Relaxed structures from a DFT study of atomic N adsorbed on hydroxylated tetragonal SrTiO3(001), SrO-ended, with 3.3 OH that bridge two Sr and 3.3 lattice OH per nm²

They can include metastable forms and reference structures, such as a clean host or a free molecule. Learned potentials proposed many of the starting structures, and made any amorphous part.

A slab (H16NO64Sr24Ti16, net moment 1 μB), relaxed in r2SCAN+rVV10 with the first 52 atoms held:
121
Lattice="11.0046 0 0 0 11.0046 0 0 0 30" pbc="T T F"
H 7.202 3.811 5.001
H 1.052 4.454 5.002
H 1.699 9.312 5
H 6.559 9.95 5.001
O 7.132 3.881 5.954
O 1.125 4.382 5.954
O 1.627 9.383 5.953
O 6.628 9.88 5.954
H 8.071 2.937 6.75
H 2.567 8.441 6.75
H 5.689 10.823 6.749
H 0.185 5.322 6.752
O 5.189 0.32 7.47
O 8.568 2.433 7.471
O 10.689 5.822 7.472
O 3.065 7.939 7.47
Sr 2.659 0.046 7.571
O 10.838 0.168 7.592
O 2.918 2.586 7.591
Sr 0.096 2.71 7.569
Sr 5.461 2.849 7.569
Sr 2.797 5.41 7.571
Sr 8.16 5.549 7.572
O 5.336 5.67 7.591
O 8.421 8.091 7.593
Sr 5.598 8.211 7.57
Sr 10.963 8.352 7.569
Sr 8.299 10.91 7.571
O 6.912 4.096 9.231
O 1.341 4.164 9.23
O 1.41 9.598 9.231
O 6.843 9.667 9.232
Ti 10.989 0.018 9.427
O 6.875 1.38 9.446
Ti 2.769 2.735 9.428
O 9.629 4.127 9.438
Ti 5.487 5.519 9.428
O 1.373 6.882 9.445
Ti 8.273 8.237 9.431
O 4.128 9.629 9.438
Ti 5.491 0.014 9.511
O 1.373 1.379 9.488
Ti 8.268 2.739 9.513
O 4.128 4.127 9.488
Ti 10.993 5.516 9.513
O 6.875 6.882 9.488
Ti 2.765 8.243 9.513
O 9.63 9.63 9.49
O 4.135 1.363 9.721
O 9.615 1.387 9.721
O 4.112 6.889 9.72
O 9.636 6.866 9.723
Sr 2.701 0.041 11.446
Sr 0.037 2.708 11.435
Sr 5.465 2.802 11.445
O 8.113 2.913 11.429
O 0.164 5.337 11.441
O 5.67 5.357 11.419
Sr 2.796 5.465 11.434
Sr 8.195 5.542 11.431
Sr 5.553 8.223 11.431
Sr 10.968 8.312 11.431
O 2.595 8.4 11.429
O 8.101 8.408 11.425
O 0.148 10.839 11.419
O 5.629 10.875 11.43
Sr 8.285 10.954 11.431
O 2.605 2.899 11.467
O 9.597 1.372 13.149
O 4.116 6.895 13.149
O 9.642 6.85 13.144
O 4.11 1.376 13.225
O 1.342 1.371 13.332
Ti 8.259 2.739 13.342
O 4.148 4.147 13.332
Ti 2.771 8.254 13.343
Ti 5.49 0.019 13.366
Ti 10.998 0.022 13.428
O 6.859 1.396 13.388
Ti 2.75 2.755 13.418
O 9.657 4.102 13.441
Ti 5.483 5.511 13.429
Ti 10.989 5.524 13.358
O 1.386 6.866 13.438
O 6.878 6.892 13.363
Ti 8.262 8.247 13.421
O 4.124 9.632 13.394
O 9.63 9.618 13.362
O 6.937 4.114 13.62
O 1.403 9.585 13.62
O 6.851 9.672 13.605
O 1.369 4.147 13.68
O 10.843 0.156 15.271
Sr 0.027 2.697 15.274
Sr 2.811 5.479 15.276
Sr 8.165 5.578 15.289
O 5.349 5.667 15.271
O 8.409 8.102 15.264
Sr 5.617 8.214 15.294
Sr 10.937 8.347 15.289
Sr 8.3 10.893 15.295
O 5.243 0.266 15.362
O 8.509 2.407 15.393
N 2.908 2.6 15.383
Sr 5.542 2.864 15.351
O 10.684 5.827 15.394
O 3.095 7.998 15.394
Sr 2.643 10.974 15.35
H 8.09 2.954 16.135
H 0.182 5.324 16.112
H 2.553 8.423 16.136
H 5.725 10.788 16.113
O 3.342 2.168 16.533
O 1.143 4.362 16.834
O 7.225 3.941 16.932
O 1.566 9.291 16.933
O 6.641 9.867 16.929
H 1.215 4.287 17.788
H 7.245 3.874 17.888
H 1.629 9.269 17.888
H 6.545 9.964 17.878

A slab (H16NO64Sr24Ti16, net moment 1 μB), relaxed in r2SCAN+rVV10 with the first 52 atoms held:
121
Lattice="11.0046 0 0 0 11.0046 0 0 0 30" pbc="T T F"
H 7.202 3.811 5.001
H 1.052 4.454 5.002
H 1.699 9.312 5
H 6.559 9.95 5.001
O 7.132 3.881 5.954
O 1.125 4.382 5.954
O 1.627 9.383 5.953
O 6.628 9.88 5.954
H 8.071 2.937 6.75
H 2.567 8.441 6.75
H 5.689 10.823 6.749
H 0.185 5.322 6.752
O 5.189 0.32 7.47
O 8.568 2.433 7.471
O 10.689 5.822 7.472
O 3.065 7.939 7.47
Sr 2.659 0.046 7.571
O 10.838 0.168 7.592
O 2.918 2.586 7.591
Sr 0.096 2.71 7.569
Sr 5.461 2.849 7.569
Sr 2.797 5.41 7.571
Sr 8.16 5.549 7.572
O 5.336 5.67 7.591
O 8.421 8.091 7.593
Sr 5.598 8.211 7.57
Sr 10.963 8.352 7.569
Sr 8.299 10.91 7.571
O 6.912 4.096 9.231
O 1.341 4.164 9.23
O 1.41 9.598 9.231
O 6.843 9.667 9.232
Ti 10.989 0.018 9.427
O 6.875 1.38 9.446
Ti 2.769 2.735 9.428
O 9.629 4.127 9.438
Ti 5.487 5.519 9.428
O 1.373 6.882 9.445
Ti 8.273 8.237 9.431
O 4.128 9.629 9.438
Ti 5.491 0.014 9.511
O 1.373 1.379 9.488
Ti 8.268 2.739 9.513
O 4.128 4.127 9.488
Ti 10.993 5.516 9.513
O 6.875 6.882 9.488
Ti 2.765 8.243 9.513
O 9.63 9.63 9.49
O 4.135 1.363 9.721
O 9.615 1.387 9.721
O 4.112 6.889 9.72
O 9.636 6.866 9.723
Sr 2.723 0.047 11.428
Sr 0.052 2.728 11.437
Sr 5.465 2.818 11.443
O 2.614 2.913 11.426
O 8.148 2.893 11.437
O 0.133 5.324 11.412
Sr 2.787 5.449 11.433
O 5.65 5.356 11.434
Sr 8.188 5.543 11.425
Sr 5.542 8.212 11.443
Sr 10.969 8.289 11.424
O 8.08 8.408 11.418
O 2.636 8.451 11.438
O 5.609 10.818 11.439
Sr 8.281 10.955 11.442
O 0.151 10.863 11.456
O 9.585 6.812 13.145
O 4.103 1.31 13.16
O 4.049 6.855 13.162
O 9.614 1.311 13.284
O 6.867 1.399 13.323
Ti 0.012 5.539 13.324
O 1.288 6.932 13.289
O 9.653 9.576 13.325
Ti 0.027 0.017 13.367
Ti 5.546 0.052 13.361
O 1.347 1.447 13.355
Ti 2.788 2.74 13.438
Ti 8.285 2.786 13.365
O 4.183 4.094 13.376
O 9.684 4.062 13.403
O 6.839 6.903 13.36
Ti 2.768 8.275 13.378
Ti 8.269 8.252 13.425
Ti 5.467 5.576 13.452
O 6.959 4.117 13.645
O 1.395 4.215 13.618
O 4.148 9.559 13.608
O 1.433 9.689 13.598
O 6.865 9.685 13.62
Sr 10.984 8.297 15.208
Sr 2.86 0.073 15.343
O 2.941 2.614 15.278
Sr 0.122 2.777 15.281
Sr 5.503 2.924 15.332
Sr 2.801 5.386 15.326
Sr 8.169 5.594 15.291
O 5.326 5.701 15.291
O 8.396 8.094 15.263
Sr 8.304 10.929 15.275
O 5.375 0.428 15.364
O 8.549 2.446 15.397
O 10.697 5.785 15.362
O 2.561 7.849 15.364
N 10.978 0.062 15.461
Sr 5.642 8.321 15.457
H 8.085 2.971 16.125
H 0.196 5.327 16.11
H 2.988 8.425 16.089
H 5.818 10.907 16.109
O 0.603 10.425 16.437
O 7.184 3.954 16.927
O 1.124 4.405 16.931
O 3.842 9.369 16.901
O 6.831 10.034 16.947
H 3.656 9.304 17.839
H 6.468 10.075 17.832
H 7.264 3.867 17.878
H 1.043 4.457 17.884

A slab (H16NO64Sr24Ti16, net moment 1 μB), relaxed in r2SCAN+rVV10 with the first 52 atoms held:
121
Lattice="11.0046 0 0 0 11.0046 0 0 0 30" pbc="T T F"
H 7.202 3.811 5.001
H 1.052 4.454 5.002
H 1.699 9.312 5
H 6.559 9.95 5.001
O 7.132 3.881 5.954
O 1.125 4.382 5.954
O 1.627 9.383 5.953
O 6.628 9.88 5.954
H 8.071 2.937 6.75
H 2.567 8.441 6.75
H 5.689 10.823 6.749
H 0.185 5.322 6.752
O 5.189 0.32 7.47
O 8.568 2.433 7.471
O 10.689 5.822 7.472
O 3.065 7.939 7.47
Sr 2.659 0.046 7.571
O 10.838 0.168 7.592
O 2.918 2.586 7.591
Sr 0.096 2.71 7.569
Sr 5.461 2.849 7.569
Sr 2.797 5.41 7.571
Sr 8.16 5.549 7.572
O 5.336 5.67 7.591
O 8.421 8.091 7.593
Sr 5.598 8.211 7.57
Sr 10.963 8.352 7.569
Sr 8.299 10.91 7.571
O 6.912 4.096 9.231
O 1.341 4.164 9.23
O 1.41 9.598 9.231
O 6.843 9.667 9.232
Ti 10.989 0.018 9.427
O 6.875 1.38 9.446
Ti 2.769 2.735 9.428
O 9.629 4.127 9.438
Ti 5.487 5.519 9.428
O 1.373 6.882 9.445
Ti 8.273 8.237 9.431
O 4.128 9.629 9.438
Ti 5.491 0.014 9.511
O 1.373 1.379 9.488
Ti 8.268 2.739 9.513
O 4.128 4.127 9.488
Ti 10.993 5.516 9.513
O 6.875 6.882 9.488
Ti 2.765 8.243 9.513
O 9.63 9.63 9.49
O 4.135 1.363 9.721
O 9.615 1.387 9.721
O 4.112 6.889 9.72
O 9.636 6.866 9.723
Sr 2.762 0.027 11.42
Sr 0.051 2.744 11.423
Sr 5.472 2.808 11.442
O 2.611 2.916 11.42
O 8.12 2.901 11.42
O 0.129 5.34 11.409
Sr 2.797 5.439 11.438
O 5.647 5.362 11.434
Sr 8.194 5.528 11.447
Sr 5.55 8.209 11.448
Sr 10.963 8.255 11.433
O 2.622 8.444 11.438
O 0.15 10.828 11.45
O 5.612 10.814 11.442
Sr 8.248 10.962 11.447
O 8.134 8.448 11.453
O 4.075 1.304 13.142
O 9.579 1.325 13.171
O 4.041 6.841 13.161
O 9.595 6.838 13.179
O 1.297 1.466 13.321
O 6.806 1.458 13.331
Ti 0.016 5.508 13.318
O 1.282 6.925 13.304
O 6.831 6.943 13.339
Ti 0.067 10.998 13.294
Ti 5.555 0.044 13.406
Ti 2.801 2.704 13.431
Ti 8.312 2.725 13.354
O 4.183 4.087 13.392
O 9.673 4.07 13.365
Ti 2.798 8.241 13.373
Ti 5.512 5.533 13.455
Ti 8.26 8.241 13.47
O 9.716 9.62 13.513
O 1.399 4.226 13.599
O 6.955 4.151 13.637
O 4.155 9.54 13.579
O 1.426 9.701 13.616
O 6.909 9.741 13.67
Sr 11.004 8.153 15.216
O 2.898 2.59 15.268
Sr 0.147 2.862 15.294
Sr 5.5 2.866 15.303
Sr 2.852 5.383 15.303
Sr 8.146 5.548 15.318
O 5.354 5.725 15.286
O 8.349 8.039 15.294
Sr 2.719 0.013 15.411
O 0.081 0.394 15.409
O 5.265 0.395 15.352
O 8.588 2.431 15.376
O 10.675 5.678 15.378
O 2.581 7.846 15.362
Sr 5.646 8.345 15.475
Sr 8.548 10.852 15.461
H 8.094 2.924 16.105
H 0.229 5.306 16.14
H 3.006 8.408 16.104
H 5.806 10.926 16.076
N 0.062 10.375 16.337
O 7.159 3.874 16.916
O 3.824 9.339 16.949
O 6.795 10.115 16.93
O 1.211 4.469 16.959
H 6.399 10.148 17.802
H 7.219 3.772 17.867
H 1.136 4.523 17.913
H 3.601 9.221 17.873
